DFT results

| formula | symmetry | theory | remark | magnetic moment per atom [μB per atom] |
|---|---|---|---|---|
| Co3SbAs2 | Pnma | r2SCAN+rVV10 | - | 0.19 |
| Tl₂NdCa | No. 123 | BEEF-vdW | 4f moments left out | 0.00 |
| MgAgAs-type NiErSb | - | r2SCAN+rVV10 | 4f moments left out | 0.00 |
| WTi₆O₃ | No. 194 | r2SCAN meta-GGA | - | 0.00 |
| TaHfBC | No. 63 | r2SCAN meta-GGA | - | 0.00 |
| AlBeNaTe₃ | No. 9 | r2SCAN+rVV10 | - | 0.00 |
| Mo₆Ga₂KN₉ | No. 188 | r2SCAN meta-GGA | - | 0.00 |
| Zn₄Pd₁₁Ni | No. 111 | r2SCAN meta-GGA | - | 0.00 |